We ran r²SCAN on Li₂BeSiSe₄ (space group I4̄) and found that its energy of formation is -1.00 eV/atom.
When the V₂MnRu₃ (110) surface (space group P4/mmm) (8.5 Å film) is calculated with GGA-PBEsol (remark: not the ground state), the mean distance to the nearest neighbour is 2.473 Å, the distance between the film's outermost nuclei is 6.586 Å and the shortest distance between two atoms is 2.355 Å.
When Cd substituting for In (site 2 of 4) in HgIn4P4S (space group R3m) (1 in 16) is calculated with MVS, the computed widest gap near the Fermi level is 1.387 eV and the computed gap between filled and empty levels is 0.000 eV.
We ran optB88-vdW on the HfZr₅Ru₄ (110) surface (space group P4/mmm) (9.1 Å film) and found that its work function is 4.36 eV.
We ran HSE06 on sodium oxide (space group P4₂/mnm) and found that its computed band gap is 2.41 eV.
We ran GGA-PBEsol on Nb5Mo3 (space group P4/mmm) and found that its energy of formation is -0.11 eV/atom.
We ran r²SCAN on In on the Cd site (InCd) in CdAl₂SnO₆ (space group P3̄m1) (1 in 4) and found that its substitution energy is -2.30 eV.
We ran r²SCAN on a neutral Mg vacancy (14-fold site) in Mg3Sc4Al (space group P4/mmm) (32-atom cell, from the pure elements) and found that its defect formation energy is 1.89 eV.